Calculated properties

rev-vdW-DF2 run on TeSe [P1, no. 1], -1% uniaxial strain along [100] (remark: doubtful: it relaxed to a cell whose proportions differ from the given one's by over 8%) finished: energy relative to the unstrained cell = 0.284 meV/atom, uniaxial stress, positive in tension = -0.282 GPa
PET-OMat-S (machine-learned potential) run on TiNb2Si2 [P4/mbm, no. 127], -2.25% biaxial strain in the (001) plane, other dimensions held finished: energy relative to the unstrained cell = 21.53 meV/atom, mean in-plane stress, positive in tension = -10.22 GPa
PET-OMat-S (machine-learned potential) run on Mn2CoAl3 [P4/mmm, no. 123], +3% biaxial strain in the (001) plane, other dimensions held finished: energy relative to the unstrained cell = 24.47 meV/atom, mean in-plane stress, positive in tension = 9.282 GPa
r2SCAN meta-GGA run on C14 TiCr2, -2.25% biaxial strain in the (10-10) plane, other dimensions held (remark: doubtful) finished: energy relative to the unstrained cell = 21.14 meV/atom
PET-OMAD-S (machine-learned potential) run on Ba4SnGe3O12 [P1, no. 1], +2% biaxial strain in the (001) plane finished: energy relative to the unstrained cell = 4.145 meV/atom, mean in-plane stress, positive in tension = 1.889 GPa
PET-OMAD-S (machine-learned potential) run on Nb4Au [Fmmm, no. 69], +2.4% uniaxial strain along [001] finished: energy relative to the unstrained cell = 3.391 meV/atom, uniaxial stress, positive in tension = 2.606 GPa
EAM (force field) run on CoAg2Cu2 [I4/mmm, no. 139], -1% biaxial strain in the (001) plane finished: energy relative to the unstrained cell = 0.658 meV/atom, mean in-plane stress, positive in tension = -0.777 GPa
MEAM (force field) run on CrCo7 [P4/mmm, no. 123], +3% biaxial strain in the (001) plane finished: energy relative to the unstrained cell = 15.53 meV/atom, mean in-plane stress, positive in tension = 7.053 GPa
SevenNet-0 (machine-learned potential) run on Nb3B4 [Immm], +3% shear strain between [010] and [100] finished: energy relative to the unstrained cell = 2.942 meV/atom, shear stress = 2.994 GPa
MACE-MPA-0 (machine-learned potential) run on YLuO3 [Pnma], +3% biaxial strain in the (100) plane, other dimensions held finished: energy relative to the unstrained cell = 22.80 meV/atom, mean in-plane stress, positive in tension = 8.402 GPa
r2SCAN meta-GGA run on CsRbPtH4 [I-4m2, no. 119], +1% uniaxial strain along [100] finished: energy relative to the unstrained cell = 0.069 meV/atom, uniaxial stress, positive in tension = 0.100 GPa
PET-OMat-S (machine-learned potential) run on Li2MgNi3H9 [P-3m1, no. 164], +3% biaxial strain in the (0001) plane, other dimensions held finished: energy relative to the unstrained cell = 8.342 meV/atom, mean in-plane stress, positive in tension = 5.927 GPa
DFT-LDA run on Zr4N3 [R3m], +1.6% biaxial strain in the (0001) plane finished: energy relative to the unstrained cell = 9.169 meV/atom, mean in-plane stress, positive in tension = 6.486 GPa
MACE-MPA-0 (machine-learned potential) run on Ge-III, -0.5% biaxial strain in the (001) plane finished: energy relative to the unstrained cell = 0.495 meV/atom, mean in-plane stress, positive in tension = -0.725 GPa
PET-OMAD-S+D3(BJ) (machine-learned potential) run on Ta2O5 [Pbam, no. 55], +1% uniaxial strain along [100] (remark: doubtful: it relaxed to a cell whose proportions differ from the given one's by over 8%) finished: energy relative to the unstrained cell = 0.101 meV/atom, uniaxial stress, positive in tension = 0.259 GPa
PET-MAD-S 1.6 (machine-learned potential) run on Li2SrNb2O7 [I4/mmm], -0.5% biaxial strain in the (001) plane finished: energy relative to the unstrained cell = 0.591 meV/atom, mean in-plane stress, positive in tension = -1.619 GPa
DFT (PBEsol) run on In2F3 [C2/m], -0.75% biaxial strain in the (001) plane finished: energy relative to the unstrained cell = 0.662 meV/atom, mean in-plane stress, positive in tension = -0.485 GPa
MACE-MPA-0 (machine-learned potential) run on Sc3S [Cmcm, no. 63], -1.5% uniaxial strain along [010] finished: energy relative to the unstrained cell = 0.847 meV/atom, uniaxial stress, positive in tension = -0.930 GPa
MACE-MPA-0 (machine-learned potential) run on Mn2Co4SiGe [P4/mmm], -2% biaxial strain in the (001) plane finished: energy relative to the unstrained cell = 5.477 meV/atom, mean in-plane stress, positive in tension = -3.675 GPa
PET-OMAD-S (machine-learned potential) run on Ti3NiS6 [R-3], -3% uniaxial strain along [1-100] finished: energy relative to the unstrained cell = 5.923 meV/atom, uniaxial stress, positive in tension = -3.981 GPa
HISS run on ZrPdSi [Pnma, no. 62], +4.5% biaxial strain in the (001) plane finished: energy relative to the unstrained cell = 61.73 meV/atom, mean in-plane stress, positive in tension = 12.44 GPa
r2SCAN+D3(BJ) run on C12H16Cl2AuN4O2 [P-1], +1.6% biaxial strain in the (001) plane finished: energy relative to the unstrained cell = 0.304 meV/atom, mean in-plane stress, positive in tension = 0.284 GPa
MACE-MPA-0 (machine-learned potential) run on Co2CrGaO6 [R3, no. 146], -1.6% biaxial strain in the (0001) plane finished: energy relative to the unstrained cell = 4.860 meV/atom, mean in-plane stress, positive in tension = -5.147 GPa
HSE12s+SOC run on Sr2Ag2PSb [P-6m2, no. 187], +4.5% biaxial strain in the (10-10) plane finished: energy relative to the unstrained cell = 27.39 meV/atom, mean in-plane stress, positive in tension = 3.432 GPa
r2SCAN+D3(BJ) run on ZrTiSe2S2 [P2/m, no. 10], +1.5% biaxial strain in the (100) plane, other dimensions held finished: energy relative to the unstrained cell = 4.590 meV/atom, mean in-plane stress, positive in tension = 2.297 GPa
PET-MAD-S 1.6 (machine-learned potential) run on Ag2SnSSe2 [Cmc21, no. 36], +3.38% shear strain between [010] and [100] finished: energy relative to the unstrained cell = 0.635 meV/atom, shear stress = 0.232 GPa
MACE-MPA-0 (machine-learned potential) run on In2TeSe [Fmmm, no. 69], -2.25% biaxial strain in the (010) plane, other dimensions held finished: energy relative to the unstrained cell = 7.191 meV/atom, mean in-plane stress, positive in tension = -1.703 GPa
r2SCAN meta-GGA run on IrGa4Al [I4/mcm, no. 140], -3.6% biaxial strain in the (001) plane finished: energy relative to the unstrained cell = 23.20 meV/atom, mean in-plane stress, positive in tension = -6.501 GPa
DFT (PBEsol) run on Ba2Si3O8 [P21, no. 4], -0.75% biaxial strain in the (001) plane finished: energy relative to the unstrained cell = 0.543 meV/atom, mean in-plane stress, positive in tension = -0.756 GPa
DFT (PBEsol) run on WO3 [Pbcn], +1.2% uniaxial strain along [001] finished: energy relative to the unstrained cell = 0.046 meV/atom, uniaxial stress, positive in tension = 0.021 GPa
PET-OMat-S (machine-learned potential) run on Ti3AuIn2 [P4/mmm], -3% biaxial strain in the (001) plane finished: energy relative to the unstrained cell = 17.61 meV/atom, mean in-plane stress, positive in tension = -5.268 GPa
MACE-MPA-0 (machine-learned potential) run on Hf4PtPd [P4/mmm, no. 123], +1.5% biaxial strain in the (001) plane finished: energy relative to the unstrained cell = 4.373 meV/atom, mean in-plane stress, positive in tension = 2.482 GPa